Simulation summary

At the r2SCAN level, Al at the Σ3 (112)[1-10] symmetric tilt grain boundary in bcc Mo (substituting on the most compressed Mo site, one solute atom per 0.73 nm²) (remark: this method missed its lab check) shows a segregation energy relative to a substitutional site in bulk Mo (negative = favorable segregation) of 0.12 eV.
According to r2SCAN, Ta segregated to the coincidence interface between Mo(001) and TiN(001) (1 solute per 0.79 nm², 8:9 surface unit cell match, twist angle 45°, TiN strain -0.7% and -0.7%) (remark: not checked against measurements; an idealized interface, with no sites tried inside the TiN) has a lowest segregation energy, referenced to a substitutional site in bulk Mo (negative values favour segregation) of -0.36 eV.